LDA run on Co2Te (Cmcm) (remark: doubtful: it includes the strain energy of another functional's geometry) finished: heat of formation = -0.06 eV atom⁻¹